Crystal & System & Method & Remark & Result \\
\hline
R-type 2L-WS2 in a sliding-induced stacking transition from AbA BcB to AbA CaC & under +1% biaxial strain, stacking listed bottom to top, anions in uppercase & rev-vdW-DF2 & not checked against measurements & strained lattice constant a (fixed at the isolated layer's value at this strain) 3.202 Å; shift in the vacuum electrostatic potential step, Δ(V_above − V_below) 128.9 mV; switchable 2D polarization (half the absolute change in out-of-plane dipole moment per unit area) 0.571 pC/m; 2D elastic coefficient C11 for an individual layer 139.6 N/m; 2D elastic coefficient C12 for an individual layer 29.3 N/m \\
parallel bilayer BN on the sliding pathway with initial state Ab Bc and final state Ab Ca & under +4% biaxial strain, stacking listed bottom to top, anions in uppercase & r²SCAN+rVV10 & not checked against measurements & strained lattice constant a (fixed at the isolated layer's value at this strain) 2.598 Å; shift in the vacuum electrostatic potential step, Δ(V_above − V_below) -283.2 mV; switchable 2D polarization (half the absolute change in out-of-plane dipole moment per unit area) 1.254 pC/m; interlayer binding energy E_b 18.79 meV/Å²; sliding energy barrier 5.38 meV per unit cell; activation energy per unit area for layer sliding 0.920 meV/Å² \\
a 5-layer stack of MoS2 in AbA CaC AcA CaC AbA stacking & sites lettered from the bottom, anions in capitals & LDA & not checked against measurements & cell parameter a (kept at the isolated-layer value) 3.120 Å; electrostatic potential offset between vacuum plateaus (top minus bottom) 0.0 mV; 2D polarization P_z (+z upward, normal to the layers) 0.000 pC/m \\
5-layer stack of WSe2 in AbA CaC BcB CaC AbA stacking & registry given bottom first, anions in caps & LDA & not checked against measurements & cell parameter a (kept at the isolated-layer value) 3.252 Å; electrostatic potential offset between vacuum plateaus (top minus bottom) 0.0 mV; 2D polarization P_z (+z upward, normal to the layers) 0.000 pC/m \\